GW (G0W0@r2SCAN) run on Sn3SeS5 in #146 finished: calculated band gap = 2.3 eV
r2SCAN run on MnGaSn intermetallic in #107, +1.5% equibiaxial strain in (001), other strain components zero finished: density of states within about 0.4 eV of the Fermi level = 0.521 states/eV per atom, highest zone-centre vibration of the computed cell = 167.6 cm⁻¹, largest spin moment on one atom = 4.012 μB
optPBE-vdW run on SrCu2 intermetallic in #227 finished: formation energy = 0.0 eV per atom
r2SCAN run on CaYIrRh3 intermetallic in #160 finished: density = 9.904 g/cm³, mean distance to the nearest neighbour = 2.798 Å, lattice constant a = 5.314 Å, lattice constant c = 12.95 Å, mean distance from Ir to its 6 nearest neighbours = 2.649 Å, mean distance from Rh to its 6 nearest neighbours = 2.654 Å
HSE06 run on Ta2NbRu intermetallic in #123, biaxial ε∥ = -2.25%, (100) plane finished: volume = 16 Å³ per atom
PBEsol run on HfZrN2O in I4mm, +0.5% uniaxial strain along [110] finished: calculated band gap = 1.7 eV
PET-OMAD-S (machine-learned potential) run on Hf2TaNb3C4 in C2 finished: volume = 14 Å³ per atom
r2SCAN run on Sn2Pb4S2TeSe3 in #5 finished: density = 7.130 g/cm³, mean distance to the nearest neighbour = 2.914 Å, lattice constant a = 7.491 Å, lattice constant b = 13.17 Å, lattice constant c = 7.497 Å, β of the conventional cell = 109.7 °
LDA run on NbNi4 in I4/m finished: formation energy = -0.2 eV per atom
HSE06 run on tungsten titanium carbide W2Ti3C5 in #187 finished: calculated band gap = 0.0 eV
rev-vdW-DF2 run on ScNbIn intermetallic in #107 finished: calculated band gap = 0.0 eV
r2SCAN run on Sc2WC2 in C2/c finished: mean distance from the W site to its 4 nearest neighbours = 2.081 Å
PET-OMat-S (machine-learned potential) run on PdNiSi in P4/nmm finished: bulk modulus = 184 GPa
r2SCAN+SOC run on full-Heusler SnPd2Sc finished: formation energy = -0.9 eV per atom
PET-OMat-S (machine-learned potential) run on Mg5SSe4 in I4/mmm, -0.75% biaxial strain in the (001) plane finished: volume = 20 Å³ per atom
SevenNet-0 (machine-learned potential) run on AlGaMgSe2Te2 in #1 finished: bulk modulus = 27 GPa